Simulation summary

Ca2Ba2As2O (I4/mmm) by r²SCAN+rVV10 -> volume 26.6 Å³ per atom
RbPF6 (R-3), start: r²SCAN by GW (G₀W₀@r²SCAN) -> calculated band gap 13.41 eV
RuCoLaAs2 (Cccm) by HSE06 -> calculated band gap 0.00 eV
CrDyO4 (I4_1/amd) by r²SCAN+U -> capacity on filling it with Li 94 mAh/g, mean voltage of filling it with Li 2.48 V
K4InBr5 (I4/m) by HSEsol -> volume 35.1 Å³ per atom
W3Y2Si4 (P2_1/c) by PBE -> calculated band gap 0.00 eV
IrRuF8 (C2) by r²SCAN+rVV10 -> density 5.96 g/cm³, cohesive energy 3.90 eV/atom
AlSrLiF6 (P312) by r²SCAN0 -> calculated band gap 11.06 eV [experiment: AlSrLiF6 (P-31c): optical gap = 10.4 eV (optical absorption edge)]
GaRb2H3 (R3m) by HSE06 -> calculated band gap 2.45 eV
Nb4CuN5 (P-6m2) by r2SCAN (remark: the magnetic order is undecided) -> net moment 0.10 μB per atom
Hg2CuKI6 (C2) by r²SCAN+rVV10 -> net moment 0.00 μB per atom
PdKF3 (Pnma) by r2SCAN -> density 4.42 g/cm³, energy above competing phases -27 meV/atom, cohesive energy 3.65 eV/atom [experiment: density = 4.4 g/cm³ (orthorhombic, GdFeO3 type, calculated from X-ray cell)]
ZrNCl (R-3m) by r²SCAN+D3 -> density 4.51 g/cm³, energy above competing phases -189 meV/atom
Au3Cd (I4/mmm) by r2SCAN -> bulk modulus 131 GPa
FeGdF6 (Fm-3m) by PBE -> calculated band gap 1.67 eV
TlCdF3 (Pm-3m) by PBE -> net moment 0.00 μB per atom